Simulation summary

formula; symmetry; case; functional; result; expt.
orthorhombic LiZn2GaO4; Cmcm; -; DFT-r2SCAN; "calculated density 4.80 g/cm³; energy relative to competing phases 26 meV atom⁻¹; E_coh per atom 4.24 eV per atom"; -
trigonal Ta7W9Mo2; P-3m1; -; DFT-r2SCAN; "calculated density 17.32 g/cm³; E_coh per atom 7.84 eV per atom; DOS(EF) 0.43 per eV per atom"; -
cubic sodium selenoantimonate; I-43m; -; r²SCAN+rVV10; "calculated density 4.11 g/cm³; E_coh per atom 3.00 eV per atom"; -
Mn4AsCl5; C2/m; -; r²SCAN+U+rVV10; "calculated density 3.60 g/cm³; energy relative to competing phases -20 meV atom⁻¹"; -
orthorhombic TaCo3B2; Cmmm; spin polarization neglected; DFT-PBE; "calculated density 10.72 g/cm³; E_coh per atom 6.42 eV per atom; DOS(EF) 0.62 per eV per atom"; -
monoclinic Ag4NiFe3O8; C2/m; -; DFT-r2SCAN; "calculated density 6.73 g/cm³; energy relative to competing phases 9 meV atom⁻¹; E_coh per atom 4.33 eV per atom; DOS(EF) 0.12 per eV per atom"; -
orthorhombic W3Mn3B4; Amm2; -; DFT-r2SCAN; "calculated density 12.29 g/cm³; energy relative to competing phases 13 meV atom⁻¹; E_coh per atom 6.24 eV per atom; DOS(EF) 0.29 per eV per atom"; -
triclinic Sc5Nb5Si8; P-1; -; DFT-PBE; "calculated density 4.91 g/cm³; energy relative to competing phases 19 meV atom⁻¹; E_coh per atom 5.92 eV per atom; DOS(EF) 0.59 per eV per atom"; -
KV2F6; Ima2; -; r²SCAN+rVV10; "calculated density 3.04 g/cm³; energy relative to competing phases -4 meV atom⁻¹; E_coh per atom 5.01 eV per atom; DOS(EF) 0.20 per eV per atom"; -
P3N5H4Br6; P1; -; r²SCAN+D4; "calculated density 2.92 g/cm³; energy relative to competing phases 93 meV atom⁻¹"; -
α-gadolinium sesquisulfide; -; -; DFT-r2SCAN; "calculated density 6.13 g/cm³; energy relative to competing phases -36 meV atom⁻¹; E_coh per atom 5.73 eV per atom"; density 6.15 g/cm³ (orthorhombic)
orthorhombic SrLu2ThO6; Pmc2_1; -; DFT-r2SCAN; "calculated density 8.75 g/cm³; energy relative to competing phases 60 meV atom⁻¹; E_coh per atom 7.09 eV per atom"; -